DFT results

SrGe2 [P-3m1], (11-20) surface, 8.2 Å film; PBEsol; surface energy: 0.71 J/m2
LiCuBr2 [#31], (1 0 0) surface, 6.0 Å film; PET-OMAD-S (machine-learned potential); surface energy: 0.11 J/m2
Y2TeO6 [#148], (10-11) surface, 14.7 Å film; MACE-MPA-0 (machine-learned potential); surface energy: 0.76 J/m2
WC-type MoN [#187], (11-20) surface, 8.6 Å film; PBE; surface energy: 1.83 J/m2
CrB4 [#71], (1 1 0) surface, 7.3 Å film; MACE-MPA-0 (machine-learned potential); surface energy: 2.37 J/m2
Al2O3 [#148], (11-20) surface, 7.2 Å film; PBE (remark: doubtful: it includes the strain energy of another functional's geometry); surface energy: 1.72 J/m2 [measured: Al2O3 (phase not stated): mean surface energy = 0.905 J/m² (face)]
NbTiN2 [#156], (11-20) surface, 6.4 Å film; PET-MAD-S 1.6 (machine-learned potential); surface energy: 1.66 J/m2
tetragonal Fe2As [#129], (1 0 0) surface, 9.2 Å film; PBE; surface energy: 1.33 J/m2